| compound | space group | method | C33 [GPa] | C44 [GPa] | highest phonon frequency at q = 0 for the cell used in the calculation [cm^-1] | polycrystalline Poisson's ratio ν (Hill average) | isotropic aggregate VP [km/s] | polycrystalline transverse sound velocity [km/s] |
|---|---|---|---|---|---|---|---|---|
| tetragonal BeZnSi₂As₄ | I4̄ | DFT (PBEsol) | 126.8 | 63.93 | 515.9 | 0.235 | 5.724 | 3.370 |